{"formula": "Y8Te", "sg": "P-62m", "xc": "r2SCAN meta-GGA", "remark": "metallic, and in good metals electrons carry most of the heat", "Pugh's ratio B/G": 1.59, "P-wave velocity V_P [km s⁻¹]": 4.12, "transverse elastic wave velocity v_t [km s⁻¹]": 2.41, "mean acoustic wave velocity [km s⁻¹]": 2.67, "θ_D [K]": 250, "amorphous limit of the lattice thermal conductivity [W/m-K]": 0.49}
{"formula": "Bi3Al5O12", "sg": "Ia-3d", "xc": "r2SCAN meta-GGA", "Bi 6s orbital occupancy per atom": 1.8, "occupied Bi 6s band centre relative to the VBM [eV]": -8.11, "Bi 6p orbital occupancy per atom": 1.3, "occupied Bi 6p band centre relative to the VBM [eV]": -4.20, "Al 3p orbital occupancy per atom": 0.7, "occupied Al 3p band centre relative to the VBM [eV]": -4.48}
{"formula": "Ba2RhPaO6", "sg": "Fm-3m", "xc": "r2SCAN meta-GGA", "average electron effective mass [m_0]": 50.00}
{"formula": "SrPrCuTe3", "sg": "Cmcm", "xc": "HSE06 hybrid DFT", "remark": "4f levels left out", "calculated minimum direct energy gap [eV]": 1.45, "calculated band gap with SOC [eV]": 0.92, "calculated smallest direct gap including spin–orbit coupling (SOC) [eV]": 1.29}
{"formula": "Cs2PbCl4", "sg": "I4/mmm", "xc": "r2SCAN+rVV10", "in-plane (ab) electron effective mass [m_0]": 0.28, "effective electron mass in the c direction [m_0]": 4.0}
{"formula": "ScPt2In2", "sg": "Pmmn", "xc": "r2SCAN meta-GGA", "nearest-neighbour bond length d(Pt–In) [Å]": 2.74, "nearest-neighbour bond length d(Sc–Pt) [Å]": 2.75}
{"formula": "PtH2Br4", "sg": "P-1", "xc": "r2SCAN+rVV10", "calculated minimum direct energy gap [eV]": 1.84, "calculated band gap with SOC [eV]": 1.59}
{"formula": "Hf2Ni2Bi", "sg": "P4/mbm", "xc": "r2SCAN meta-GGA", "elastic constant C11 [GPa]": 216, "elastic constant C12 [GPa]": 91.7, "elastic constant C13 [GPa]": 112, "elastic constant C33 [GPa]": 188, "elastic constant C44 [GPa]": 69.8, "elastic constant C66 [GPa]": 58.2}